Computed values

formula, case, functional, remark, result
a-In-Ga-O (In:Ga = 1:1) containing an O_i defect, "at a site where it rests at charge 0 as a peroxide ion, with O bonded to Ga at 1.92 Å, Ga at 2.08 Å, In at 2.56 Å, and O bonded to Ga at 2.07 Å, In at 2.12 Å", HISS, "a learned potential made the glass; not checked against measurements, and a related check on crystals missed; a single hole may be bound too weakly; one site in one model", U_eff -0.40 eV
nitrogen substituting for oxygen in amorphous indium gallium zinc oxide (In:Ga:Zn = 3:2:1), "on O site, pre-defect bond distances 2.00 Å to Ga and 2.15/2.17/2.23 Å to In", DFT (r2SCAN), "a learned potential made the glass; not checked against measurements, and a related check on crystals missed; a single hole may be bound too weakly; one site in one model", U_eff 0.19 eV
a-Ga-Zn-O (Ga:Zn = 1:5) containing an O_i defect, "site relaxing to a peroxide at q = 0, first O: d(O–Zn) = 1.93, 1.95 Å, second O: d(O–Zn) = 1.95 Å, d(O–Ga) = 1.98 Å", hybrid DFT (HSE06), "a learned potential made the glass; not checked against measurements, and a related check on crystals missed; a single hole may be bound too weakly; one site in one model", U_eff -1.16 eV
an interstitial O2 molecule in amorphous In-Ga-Zn oxide (In:Ga:Zn = 1:2:1), "at a site beside a void where it rests at charge 0 as a triplet O2 molecule, with O bonded to no metal, and O bonded to no metal", HISS, "a learned potential made the glass; not checked against measurements, and a related check on crystals missed; one site in one model", U_eff 0.22 eV
an O vacancy near the interface of amorphous HfO2 on amorphous InGaZnO4, "0.0 Å into the amorphous HfO2 from interface 1, at a site bonded to 2 Hf + 1 In + 1 Zn", DFT (r2SCAN), one site in one model; includes a wider rearrangement of the stack; not converged with the cell's size; a lower structure may be missing; the same calculation in HSE06 missed its lab check, effective U for charge state +1 -3.14 eV
nitrogen substituting for oxygen in amorphous indium gallium zinc oxide (In:Ga:Zn = 2:2:1), "O site originally coordinated by Ga (1.84 Å), Zn (2.02 Å) and In (2.09 Å)", HISS, "a learned potential made the glass; not checked against measurements, and a related check on crystals missed; a single hole may be bound too weakly; one site in one model", U_eff 0.99 eV
nitrogen substituting for oxygen in amorphous indium gallium zinc oxide (In:Ga:Zn = 10:1:1), "on a threefold-coordinated O site with In neighbors at 2.07, 2.10 and 2.16 Å in the pristine host", DFT (r2SCAN), "a learned potential made the glass; not checked against measurements, and a related check on crystals missed; a single hole may be bound too weakly; one site in one model; in a larger cell the conduction band may take its electrons", U_eff 1.33 eV
O-site N dopant in low-density a-InGaZnO4 (5.24 g/cc), "original O-site coordination: 1 Ga + 2 In at 1.82, 2.15 and 2.19 Å, respectively", DFT (r2SCAN), "a learned potential made the glass; not checked against measurements, and a related check on crystals missed; a single hole may be bound too weakly; one site in one model", U_eff 1.20 eV
Si dangling bond back-bonded to two Si and one O near the SiO2/Si(001) interface, distance from interface 1 into the Si: 1.3 Å, hybrid DFT (HSE06), one site in one model; this method failed its lab check, effective U for charge state 0 0.94 eV
nitrogen vacancy near the Si3N4/Si(001) interface, "3-coordinated site (all Si) in amorphous Si3N4, 2.4 Å away from interface 1", HISS, one site in one model; includes a wider rearrangement of the stack; not converged with the cell's size; the same calculation in HSE06 missed its lab check, effective U for charge state 0 -1.29 eV
O vacancy near the o-Hf0.5Zr0.5O2(100)/a-SiO2 interface, "2-coordinated site (all Si) in amorphous SiO2, 4.6 Å away from interface 2", HISS, one site in one model; not converged with the cell's size; the same calculation in HSE06 missed its lab check, effective U for charge state +1 -2.75 eV
interstitial H near the interface of nitrided SiO2 on 4H-SiC(11-20), "5.3 Å into the 4H-SiC from interface 2, bonded to 1 C + 1 Si at charge +1, bonded to 4 Si at charge -1", hybrid DFT (HSE06), one site in one model; its depth differs with its charge; this method missed its lab check, effective U for charge state 0 -1.20 eV
near-interfacial O_i defect in an a-Al2O3/a-InGa3Zn2O8 stack, "depth of 1.6 Å in amorphous InGa3Zn2O8 from interface 2, 1 O neighbor(s) in charge state +2, 2 Ga and 1 Zn neighbor(s) in charge state -2", DFT (r2SCAN), one site in one model; includes a wider rearrangement of the stack; not converged with the cell's size; the same calculation in HSE06 missed its lab check, effective U for charge state +1 0.34 eV
a-In-Zn-O (In:Zn = 5:1) containing an O_i defect, "at a site where it rests at charge 0 as a peroxide ion, with O bonded to Zn at 2.05 Å, In at 2.30 Å, In at 2.37 Å, and O bonded to In at 2.12 Å, In at 2.23 Å, In at 2.39 Å", DFT (r2SCAN), "a learned potential made the glass; not checked against measurements, and a related check on crystals missed; a single hole may be bound too weakly; one site in one model; includes a lasting rearrangement of the glass; in a larger cell the conduction band may take its electrons", U_eff 0.88 eV
a Si vacancy near the interface of SiO2 on Si0.75Ge0.25(001) strained to Si, "8.9 Å into the Si0.75Ge0.25 from interface 2, at a site bonded to 1 Ge + 3 Si", hybrid DFT (HSE06), one site in one model; a nearby site is lower; a lower state of another sort isn't counted; not converged with the cell's size; this method missed its lab check, effective U for charge state 0 0.59 eV; effective U for charge state -1 0.12 eV
near-interfacial O_i defect in an a-SiO2/a-InGaZnO4 stack, "1.7 Å into the amorphous InGaZnO4 from interface 2, bonded to 1 O at charge +2, bonded to 1 Ga + 1 In + 1 Zn at charge -2", DFT (r2SCAN), one site in one model; not converged with the cell's size; the same calculation in HSE06 missed its lab check, effective U for charge state 0 1.12 eV; effective U for charge state -1 -0.66 eV
(O2)_i in a-InZnO (In:Zn = 1:5), "at a site beside a void where it rests at charge 0 as a triplet O2 molecule, with O bonded to Zn at 2.27 Å, and O bonded to Zn at 2.34 Å, Zn at 2.50 Å", DD-PBE0, "a learned potential made the glass; not checked against measurements, and a related check on crystals missed; one site in one model", U_eff 1.03 eV
hydrogen interstitial near the interface between monoclinic HfO2(001) and amorphous SiO2, "amorphous SiO2 layer, 0.5 Å away from interface 1, bonded to 1 oxygen when the charge is +1 and to 2 hafnium when it is -1", hybrid DFT (HSE06), "one site in one model; the H stays a proton, with its electrons on the stack's own atoms; its depth differs with its charge; this method missed its lab check", effective U for charge state 0 -2.16 eV
N on O's site in amorphous In-Ga-Zn oxide (In:Ga:Zn = 1:1:4), "at an O site originally bonded to Zn at 1.99 Å, Zn at 2.03 Å, Zn at 2.04 Å, Zn at 2.09 Å", DD-PBE0, "a learned potential made the glass; not checked against measurements, and a related check on crystals missed; a single hole may be bound too weakly; one site in one model", U_eff -0.13 eV
an N dangling bond (backed by two Si) near the interface of SiO2 on Si3N4 (model 2), 1.2 Å into the amorphous Si3N4 from interface 2, DFT (r2SCAN), one site in one model; the same calculation in HSE06 missed its lab check, effective U for charge state 0 1.64 eV
H_i near the interface of Si0.75Ge0.25 pseudomorphically grown on Si(001), "1.3 Å deep in Si0.75Ge0.25 from interface 1, bonded to 2 Si in the +1 charge state and to 1 Si in the -1 state", HISS, one site in one model; its depth differs with its charge; the same calculation in HSE06 missed its lab check, effective U for charge state 0 -0.35 eV
(O2)_i in a-InZnO (In:Zn = 1:2), "at a site beside a void where it rests at charge 0 as a triplet O2 molecule, with O bonded to In at 2.38 Å, and O bonded to In at 2.57 Å", DFT (r2SCAN), "a learned potential made the glass; not checked against measurements, and a related check on crystals missed; one site in one model; in a larger cell the conduction band may take its electrons", U_eff 0.87 eV
O vacancy near the Al2O3/4H-SiC(0001) interface, "0.5 Å into the amorphous Al2O3 from interface 2, the C face, (000-1), of 4H-SiC against Al2O3, at a site bonded to 1 Al + 1 C", HISS, one site in one model; a lower structure may be missing; the same calculation in HSE06 missed its lab check, effective U for charge state +1 0.78 eV
nitrogen substituting for oxygen in amorphous indium gallium zinc oxide (In:Ga:Zn = 5:1:6), O site with Zn–O bonds of 1.99 and 2.12 Å and In–O bonds of 2.05 and 2.31 Å before substitution, HISS, "a learned potential made the glass; not checked against measurements, and a related check on crystals missed; a single hole may be bound too weakly; one site in one model", U_eff 1.69 eV
H_i near the Al2O3/GaN(0001) interface, "2.0 Å into amorphous Al2O3 from interface 2, N face (000-1) of GaN against Al2O3, bonded to 1 O at charge +1 and to 2 Al at charge -1", TASK, one site in one model; its depth differs with its charge; the same calculation in HSE06 missed its lab check, effective U for charge state 0 -3.40 eV
"O-O dimer formed by self-trapped holes (peroxide, defect charge +2) in an amorphous oxide with cation ratio In:Ga:Zn = 1:3:6", "residing within a few Å of an O atom with states at the top of the valence band, original first shell: Zn at 1.87, 1.91 and 1.92 Å", DD-PBE0, "a learned potential made the glass; not checked against measurements, and a related check on crystals missed; a single hole may be bound too weakly; one site in one model", U_eff -0.04 eV
O vacancy near the amorphous Al2O3/amorphous SiO2 interface, "3-coordinated site (all Al) in amorphous Al2O3, 4.4 Å away from interface 1", HISS, one site in one model; includes a wider rearrangement of the stack; not converged with the cell's size; a lower structure may be missing; the same calculation in HSE06 missed its lab check, effective U for charge state +1 -0.31 eV
an interstitial O2 molecule in amorphous In-Ga-Zn oxide (In:Ga:Zn = 1:3:2), "at a site beside a void where it rests at charge 0 as a triplet O2 molecule, with O bonded to no metal, and O bonded to no metal", HSE06 (relaxed in HSE06), "a learned potential made the glass; not checked against measurements, and a related check on crystals missed; one site in one model", U_eff -0.51 eV
peroxide defect (q = +2) formed by hole self-trapping in amorphous Ga-Zn oxide with Ga:Zn = 5:1, "on atoms within a few Å of an O site at the top of the valence band, originally bonded to Ga at 1.86 Å, Zn at 1.96 Å, Zn at 1.97 Å, Ga at 2.14 Å", HISS, "a learned potential made the glass; not checked against measurements, and a related check on crystals missed; a single hole may be bound too weakly; one site in one model", U_eff -0.42 eV
(O2)_i in amorphous In–Ga–Zn–O (In:Ga:Zn = 3:1:1), "site next to a void, relaxing at q = 0 to triplet O2 with no O–metal bonds", DD-PBE0, "a learned potential made the glass; not checked against measurements, and a related check on crystals missed; one site in one model; includes a lasting rearrangement of the glass", U_eff -0.04 eV
oxygen vacancy near the Si4O5N2/Si(001) interface, "2-coordinated site (all Si) in amorphous Si4O5N2, 1.3 Å away from interface 2", HISS, one site in one model; the same calculation in HSE06 missed its lab check, effective U for charge state +1 -1.69 eV
substitutional N at the O site in amorphous In2O3, "on a threefold-coordinated O site with In neighbors at 2.04, 2.05 and 2.10 Å in the pristine host", hybrid DFT (HSE06), "a learned potential made the glass; not checked against measurements, and a related check on crystals missed; a single hole may be bound too weakly; one site in one model; may include the glass's own relaxation", U_eff -0.58 eV